First-principles data

crystal & space group & system & method & remark & result & observed \\
\hline
Ti₆CuGa & P4/mmm & - & r2SCAN meta-GGA & - & calculated density 5.49 g/cm^3; energy relative to competing phases 53 meV atom⁻¹; cohesive energy E_c 4.52 eV atom⁻¹; total DOS at the Fermi energy 0.89 per eV per atom & - \\
C38-type MnAlGe & - & - & r2SCAN meta-GGA & - & total magnetic moment per atom 0.8 Bohr magnetons per atom & saturation moment per atom = 0.567 μB (Cu2Sb type) \\
Cs₃Cu₂Br₉ & R-3c & - & r2SCAN meta-GGA & - & calculated density 4.39 g/cm^3; energy relative to competing phases 58 meV atom⁻¹; cohesive energy E_c 2.61 eV atom⁻¹ & - \\
CoO(OH) & R3m & (0001) surface, no spin & r2SCAN+rVV10 & may be polar & E_surf 1.1 J/m^2 & - \\